DFT results

r2SCAN meta-GGA run on AcLiSi (P63/mmc) finished: bare plasma frequency ω_pl = 1.37 eV, root mean square (RMS) electron velocity on the Fermi surface = 4.73 ×10⁵ m/s, ρλ = 128 ×10⁻¹⁶ Ω m², minimum plasma energy ħω_p = 1.32 eV, ω_p,max = 1.40 eV, resistivity–mean free path product along the best axis = 125 ×10⁻¹⁶ Ω m²
r2SCAN meta-GGA run on LiNa4Pa3S8 (R-3m) finished: bare plasma frequency ω_pl = 0.84 eV, root mean square (RMS) electron velocity on the Fermi surface = 1.26 ×10⁵ m/s, ρλ = 96.7 ×10⁻¹⁶ Ω m², minimum plasma energy ħω_p = 0.67 eV, ω_p,max = 0.92 eV, resistivity–mean free path product along the best axis = 83.0 ×10⁻¹⁶ Ω m²
r2SCAN meta-GGA run on AlCoSc4 (F-43m) finished: bare plasma frequency ω_pl = 1.11 eV, root mean square (RMS) electron velocity on the Fermi surface = 1.12 ×10⁵ m/s, ρλ = 53.2 ×10⁻¹⁶ Ω m², charge-current spin polarization P_j = 7 %
r2SCAN meta-GGA run on Ca3In2Si4 (C2/m) finished: bare plasma frequency ω_pl = 1.98 eV, root mean square (RMS) electron velocity on the Fermi surface = 4.47 ×10⁵ m/s, ρλ = 61.5 ×10⁻¹⁶ Ω m², minimum plasma energy ħω_p = 1.10 eV, ω_p,max = 2.48 eV, resistivity–mean free path product along the best axis = 43.1 ×10⁻¹⁶ Ω m²
r2SCAN meta-GGA run on Al3Be2Hf3Ni (P-62m) finished: bare plasma frequency ω_pl = 3.11 eV, root mean square (RMS) electron velocity on the Fermi surface = 4.22 ×10⁵ m/s, ρλ = 22.5 ×10⁻¹⁶ Ω m², minimum plasma energy ħω_p = 3.01 eV, ω_p,max = 3.15 eV, resistivity–mean free path product along the best axis = 21.9 ×10⁻¹⁶ Ω m²
r2SCAN meta-GGA run on AgCaLa (P-62m) finished: bare plasma frequency ω_pl = 1.72 eV, root mean square (RMS) electron velocity on the Fermi surface = 1.84 ×10⁵ m/s, ρλ = 34.1 ×10⁻¹⁶ Ω m², minimum plasma energy ħω_p = 1.63 eV, ω_p,max = 1.90 eV, resistivity–mean free path product along the best axis = 27.3 ×10⁻¹⁶ Ω m²
r2SCAN meta-GGA run on Au6AlGe (I4/mmm) finished: bare plasma frequency ω_pl = 6.35 eV, root mean square (RMS) electron velocity on the Fermi surface = 9.68 ×10⁵ m/s, ρλ = 12.4 ×10⁻¹⁶ Ω m², minimum plasma energy ħω_p = 5.67 eV, ω_p,max = 6.67 eV, resistivity–mean free path product along the best axis = 11.6 ×10⁻¹⁶ Ω m²
r2SCAN meta-GGA run on YMnCo4 (F-43m) finished: bare plasma frequency ω_pl = 4.14 eV, root mean square (RMS) electron velocity on the Fermi surface = 2.82 ×10⁵ m/s, ρλ = 10.0 ×10⁻¹⁶ Ω m², charge-current spin polarization P_j = 24 %
r2SCAN meta-GGA run on CuN2Zr4 (Cmcm) finished: bare plasma frequency ω_pl = 2.99 eV, root mean square (RMS) electron velocity on the Fermi surface = 3.65 ×10⁵ m/s, ρλ = 20.9 ×10⁻¹⁶ Ω m², minimum plasma energy ħω_p = 2.42 eV, ω_p,max = 3.58 eV, resistivity–mean free path product along the best axis = 15.1 ×10⁻¹⁶ Ω m²
r2SCAN meta-GGA run on C3Ge3Sc2W4 (C2/c) finished: bare plasma frequency ω_pl = 3.25 eV, root mean square (RMS) electron velocity on the Fermi surface = 3.64 ×10⁵ m/s, ρλ = 18.1 ×10⁻¹⁶ Ω m², minimum plasma energy ħω_p = 2.46 eV, ω_p,max = 3.62 eV, resistivity–mean free path product along the best axis = 14.6 ×10⁻¹⁶ Ω m²
r2SCAN meta-GGA run on AcO7Rb2Ta2 (I4/mmm) finished: bare plasma frequency ω_pl = 2.53 eV, root mean square (RMS) electron velocity on the Fermi surface = 6.48 ×10⁵ m/s, ρλ = 49.8 ×10⁻¹⁶ Ω m², minimum plasma energy ħω_p = 0.06 eV, ω_p,max = 3.09 eV, resistivity–mean free path product along the best axis = 33.2 ×10⁻¹⁶ Ω m²
r2SCAN meta-GGA run on TiPt9Ga2 (P4/mmm) finished: bare plasma frequency ω_pl = 3.61 eV, root mean square (RMS) electron velocity on the Fermi surface = 3.58 ×10⁵ m/s, ρλ = 14.7 ×10⁻¹⁶ Ω m², minimum plasma energy ħω_p = 3.60 eV, ω_p,max = 3.62 eV, resistivity–mean free path product along the best axis = 14.5 ×10⁻¹⁶ Ω m²
r2SCAN meta-GGA run on La2MnFe2 (C2/m) finished: bare plasma frequency ω_pl = 2.08 eV, root mean square (RMS) electron velocity on the Fermi surface = 2.17 ×10⁵ m/s, ρλ = 26.7 ×10⁻¹⁶ Ω m², minimum plasma energy ħω_p = 1.63 eV, ω_p,max = 2.42 eV, resistivity–mean free path product along the best axis = 20.1 ×10⁻¹⁶ Ω m²
r2SCAN meta-GGA run on B2CoHf2 (P4/mbm) finished: bare plasma frequency ω_pl = 3.25 eV, root mean square (RMS) electron velocity on the Fermi surface = 4.03 ×10⁵ m/s, ρλ = 20.5 ×10⁻¹⁶ Ω m², minimum plasma energy ħω_p = 3.20 eV, ω_p,max = 3.35 eV, resistivity–mean free path product along the best axis = 17.1 ×10⁻¹⁶ Ω m²
r2SCAN meta-GGA run on Ta2Ru3Pt3 (Pmmm) finished: bare plasma frequency ω_pl = 4.80 eV, root mean square (RMS) electron velocity on the Fermi surface = 5.72 ×10⁵ m/s, ρλ = 12.9 ×10⁻¹⁶ Ω m², minimum plasma energy ħω_p = 3.65 eV, ω_p,max = 5.51 eV, resistivity–mean free path product along the best axis = 10.2 ×10⁻¹⁶ Ω m²
r2SCAN meta-GGA run on HfNb3 (Immm) finished: bare plasma frequency ω_pl = 6.25 eV, root mean square (RMS) electron velocity on the Fermi surface = 4.45 ×10⁵ m/s, ρλ = 6.09 ×10⁻¹⁶ Ω m², minimum plasma energy ħω_p = 5.72 eV, ω_p,max = 7.03 eV, resistivity–mean free path product along the best axis = 4.62 ×10⁻¹⁶ Ω m²